Computed values

According to optB88-vdW//rev-vdW-DF2, the surface reaction CCOH_ads → CCO_ads + H_ads on single-crystal Ru(0001) (remark: not checked against measurements) has a reaction energy E_rxn, non-interacting separate adsorbates of -0.71 eV.
According to r2SCAN+rVV10//rev-vdW-DF2, the reaction SiH3N(CH3)2* → N(CH3)2* + SiH3* on Mo(110) (remark: not checked against measurements) has a reaction energy E_rxn, non-interacting separate adsorbates of -0.21 eV.
According to rev-vdW-DF2//r2SCAN+rVV10, the reaction O-H* + Ru(acac)2(CO)2 → O-Ru(acac)(CO)2* + Hacac (Ru(acac)2(CO)2 = bis(acetylacetonato)dicarbonylruthenium) at a full inhibitor layer of bis(dimethylamino)dimethylsilane (bound by SiMe2(NMe2)2 + H* → SiC4H12N* + C2H7N; 0.7 per nm²) on methylated amorphous SiO₂ with 2.8 Si-CH₃/nm² and 1.4 OH/nm² (model of SiOCH) (simulation cell cross-section 1.45 nm²) (remark: not checked against measurements; one patch of a glass that a learned potential made; the slab may have a lower form) has an energy of the adsorbed products relative to the separated reactants of 0.41 eV and a net reaction energy with reactants and products at infinite separation of 1.50 eV.